Calculated properties

| formula | system | functional | remark | result |
|---|---|---|---|---|
| amorphous SiO2 with 4.1×10¹⁴ OH/cm² | MoO2Cl2 adsorbed on a full inhibitor layer of acetylacetone (enol) (bound by Hacac → C5H7O2* + H*; 0.7 per nm²), 1.45 nm² cell | r²SCAN+rVV10 | one patch of a glass that a learned potential made; the slab has a lower form | shortest oxygen–hydrogen distance, from the molecule to the surface 1.96 Å; precursor Mo height relative to the top of the undisturbed layer (highest heavy atom) -2.4 Å; sum of the Bader net atomic charges over the adsorbed molecule 0.00 e |
| Cu2O(100) surface bearing 5.6 bridging OH groups per nm², representing the native oxide of copper | dicarbonyl(cyclopentadienyl)cobalt adsorbed, 1.43 nm² cell | r²SCAN+rVV10 | - | shortest oxygen–hydrogen distance, from the molecule to the surface 2.29 Å; sum of the Bader net atomic charges over the adsorbed molecule 0.02 e |
| amorphous Si2N2O with 1.7 NH2, 3.4 OH and 3.4 NH per nm² | tricarbonyl(trimethylenemethane)ruthenium adsorbed on a full inhibitor layer of (dimethylamino)trimethylsilane (bound by SiMe3(NMe2) + H* → SiC3H9* + C2H7N; 2.5 per nm²), less one molecule per cell,, 1.18 nm² cell | r²SCAN+rVV10 | one patch of a glass that a learned potential made; the slab has a lower form | shortest oxygen–hydrogen distance, from the molecule to the surface 2.46 Å; precursor Ru height relative to the top of the undisturbed layer (highest heavy atom) 0.8 Å; sum of the Bader net atomic charges over the adsorbed molecule -0.03 e |
| amorphous Al2O3 with 7.2×10¹⁴ OH/cm² | Mo(CO)6 adsorbed on a full inhibitor layer of acetylacetone (enol) (bound by Hacac + OH* → C5H7O2* + H2O; 3.6 per nm²), 1.11 nm² cell | r²SCAN+rVV10 | one patch of a glass that a learned potential made; the slab has a lower form | shortest oxygen–hydrogen distance, from the molecule to the surface 2.35 Å; precursor Mo height relative to the top of the undisturbed layer (highest heavy atom) 1.6 Å; sum of the Bader net atomic charges over the adsorbed molecule -0.03 e |